Simulation summary

harmonic transition-state theory on rev-vdW-DF2 run on *N2O → *N2 + *O over Mo(110) (remark: this method missed its lab check on barriers; it probably has a faster way to split; no saddle, as the path falls straight to the products; a reactant or product has no intact minimum) finished: log10 of the reverse rate constant in s⁻¹ at 300 °C, per site at unit coverages = -15.3
harmonic transition-state theory on rev-vdW-DF2 run on splitting of adsorbed SiIN(CH3)2 into adsorbed SiN(CH3)2 and one iodine adatom on the silicon-terminated (10-11) plane of hexagonal MoSi2 (remark: this method missed its lab check on barriers; the surface itself rearranges; the saddle has no imaginary mode on a rigid slab) finished: log10 of the reverse rate constant in s⁻¹ at 300 °C, per site at unit coverages = 4.1